DFT results

At the HSE level, substitutional Re on the In site (3-fold site) in In$_{3}$Se$_{4}$ (R-3m, no. 166) (1 in 12) (remark: doubtful: the k-mesh, or the interpolation on it, may be too coarse) shows a M$_{tot}$ per cell of 2.6 Bohr magnetons and a largest single-site spin moment (m$_{max}$) of 2.118 Bohr magnetons.